First-principles data

At the MACE-MPA-0 (machine-learned potential) level, Zr<sub>2</sub>CuAu<sub>3</sub> in P4mm, #99 shows a bulk modulus of 139 GPa.
At the DFT-LDA level, MnFe<sub>5</sub>Co<sub>2</sub> in I4/mmm, #139 shows a magnetic moment of 2.07 μB per atom.
According to GGA-PBEsol, YRu<sub>2</sub>Li<sub>3</sub> in P6/mmm, #191 has a computed band gap of 0.00 eV.
At the rVV10 level, C6H14AgN4O12 in P-1, No. 2 ((001) plane strained biaxially by +2%) shows an energy relative to the unstrained cell of 1.065 meV/atom and a mean in-plane stress, positive in tension of 0.891 GPa.